Calculated properties

An O atom (bonded to 2 In and 2 Zn at 2.00 to 2.25 Å) in amorphous InGaZnO$_4$ with a low mass density of 4.75 g cm⁻³ (undefected host, quenched structure no. 5) was studied in LAK on r²SCAN geometries (remark: such values missed their lab check; a learned potential made the glass), where its ¹⁷O quadrupole coupling constant (C_Q) equals -1.76 MHz.
An O atom (bonded to 2 In and 2 Zn; to 2 In and 1 Zn without the defect; 2.94 Å from the defect) at an O vacancy (charge 0; the missing O was bonded to 2 In and 1 Ga; nearest metals Ga at 1.6 Å, In at 1.9 Å, In at 2.6 Å, Zn at 2.7 Å and Zn at 2.9 Å) in a-InGaZnO (In:Ga:Zn = 2:1:1) was studied in LAK on r²SCAN geometries (remark: such values missed their lab check; a learned potential made the glass), where its ¹⁷O quadrupole coupling constant (C_Q) equals 2.82 MHz.
An O atom (bonded to 2 In and 2 Zn; 3.00 Å from the defect) at an O vacancy (charge 0; the missing O was bonded to 4 Zn; nearest metals Zn at 1.7 Å, Zn at 1.8 Å, Zn at 2.0 Å, Zn at 2.1 Å and Zn at 2.8 Å) in a-InGaZnO (In:Ga:Zn = 1:1:4) was studied in r2SCAN meta-GGA (remark: such values missed their lab check; a learned potential made the glass), where its ¹⁷O quadrupole coupling constant (C_Q) equals 3.07 MHz and its quadrupolar asymmetry parameter η$_Q$ equals 0.24.
An O atom (bonded to 2 In and 2 Zn; 2.82 Å from the defect) at an O vacancy holding one H (charge +1; as H on metal; the missing O was bonded to 3 In and 1 Ga; nearest metals Ga at 1.8 Å, In at 2.2 Å, In at 2.3 Å, In at 2.3 Å and In at 3.4 Å) in amorphous In-Ga-Zn oxide (In:Ga:Zn = 5:1:3) was studied in HSE06 on r²SCAN geometries (remark: such values missed their lab check; a learned potential made the glass; the sign means little, as η is near 1), where its ¹⁷O quadrupole coupling constant (C_Q) equals 2.61 MHz.
An O atom (bonded to 4 In; 3.18 Å from the defect) at an O vacancy (charge 0; the missing O was bonded to 3 In; nearest metals In at 1.4 Å, In at 2.1 Å, In at 2.4 Å, In at 3.3 Å and In at 3.3 Å) in amorphous ternary oxide containing indium and zinc in a mole ratio of 2 to 1 was studied in HSE06 on r²SCAN geometries (remark: such values missed their lab check; a learned potential made the glass), where its ¹⁷O quadrupole coupling constant (C_Q) equals -2.01 MHz.
An O atom (bonded to 2 In and 1 Ga at 1.86 to 2.20 Å) in a-InGaZnO (In:Ga:Zn = 3:1:1) (undefected host, quenched structure no. 2) was studied in r2SCAN meta-GGA (remark: such values missed their lab check; a learned potential made the glass), where its ¹⁷O quadrupole coupling constant (C_Q) equals 4.98 MHz and its quadrupolar asymmetry parameter η$_Q$ equals 0.87.
An O atom (bonded to 1 In and 2 Ga at 1.87 to 2.06 Å) in amorphous ternary oxide containing indium and gallium in a mole ratio of 1 to 1 (undefected host, quenched structure no. 3) was studied in HSE06 on r²SCAN geometries (remark: such values missed their lab check; a learned potential made the glass), where its ¹⁷O quadrupole coupling constant (C_Q) equals 4.10 MHz.
An O atom (bonded to 2 Ga and 1 Zn at 1.84 to 2.00 Å) (the higher in coupling of 2 such) in a-InGaZnO (In:Ga:Zn = 1:1:2) (undefected host, quenched structure no. 5) was studied in LAK on r²SCAN geometries (remark: such values missed their lab check; a learned potential made the glass), where its ¹⁷O quadrupole coupling constant (C_Q) equals 5.17 MHz.